r2SCAN run on cubic DyTl [Pm-3m], (321)-oriented surface finished: work function Φ = 3.51 eV
r2SCAN run on rhombohedral Ca3FeRhO6 [R-3c] finished: net magnetic moment μ = 0.00 μ_B/atom
the study of a defect (r2SCAN+rVV10, against HSE06's band edges) run on ZnInAsSe [R3m], Na on Zn's site finished: defect formation energy for a midgap Fermi level, minimized over the allowed atomic chemical potentials = 0.41 eV
r2SCAN run on LiNiCu2 [Cmmm] finished: ΔE_f = 0.00 eV/atom
r2SCAN run on Th3P4-type La3Se4, (211)-oriented surface finished: surface energy γ = 0.62 J/m2
PBEsol run on NiOsSb6 [C2/m] finished: ΔE_f = -0.11 eV/atom
r2SCAN+rVV10 run on Ca2Ag2Hg [C2/m] finished: net magnetic moment μ = 0.00 μ_B/atom
HSE06 run on monoclinic Ca3PbV12O32 [C2/m] (remark: the magnetic order is undecided) finished: net magnetic moment μ = 0.08 μ_B/atom
r2SCAN run on orthorhombic BaMg2Si2O7 [Cmcm] finished: volumetric mass density = 3.49 g cm⁻³, ΔE vs. competing phases = 11 meV atom⁻¹, E_coh = 6.03 eV/atom
r2SCAN run on hexagonal YScAl [P63/mmc], (0001)-oriented surface finished: surface energy γ = 1.25 J/m2
r2SCAN run on Ti2TcCo [Fm-3m] finished: volumetric mass density = 7.55 g cm⁻³, ΔE vs. competing phases = -36 meV atom⁻¹, E_coh = 5.59 eV/atom, Fermi-level density of states = 0.31 per eV per atom
r2SCAN run on cubic NiGaSi [F-43m], (100)-oriented surface, no spin finished: surface energy γ = 1.79 J/m2